Computed values

Task: estimate the HSE06 on r2SCAN+rVV10 geometries result for a free-standing (110) slab of polar orthorhombic (Pca21) Hf0.5Zr0.5O2 with 8 cation layers (polar axis c, Hf and Zr in alternate planes, in-plane lattice relaxed, with areas as cut, bare) (remark: not checked against measurements).
Answer: surface energy γ (mean of both faces) 1.57 J/m2, energy above the bulk monoclinic (P21/c) polymorph 518.1 meV per cation, polymorph energy of the bulk from which the slab was cut, measured from the monoclinic (P21/c) bulk 67.1 meV per cation and size of the vacuum-level shift from one face to the other 0.01 eV

Q: What does PBEsol on r2SCAN+rVV10 geometries give for a substrate-free film comprising 5 (111) cation planes of the cubic HfO2 crystal (P-43m) (at +3% biaxial strain, bare, held to its symmetry) (remark: not checked against measurements; keeps its phase only while its symmetry is held)?
A: The surface energy γ (mean of both faces, relative to the equally strained crystal) is 1.41 J/m2, the energy relative to the unstrained bulk monoclinic (P21/c) phase is 618.7 meV per cation and the difference in vacuum energy level, positively poled face minus negatively poled face is 0.06 eV.

Q: What does PBEsol on r2SCAN+rVV10 geometries give for a free-standing (110) film of 8 cation layers cut from polar orthorhombic (Pca21) ZrO2 (polar axis c, with 3 × (O replaced by NH) on each face per 37 Å² cell) (remark: not checked against measurements)?
A: The surface energy γ (mean of both faces, relative to the crystal and free NH3 and H2O at 0 K) is 2.83 J/m2, the energy above the monoclinic bulk (space group P21/c), with NH3 and H2O referenced to the free molecules at 0 K is 871.7 meV per cation, the polymorph energy of the bulk from which the slab was cut, measured from the monoclinic (P21/c) bulk is 52.3 meV per cation and the energy of reaction of the bare film with NH3 to release H2O, per O replaced by NH (exothermic if negative) is 1.005 eV.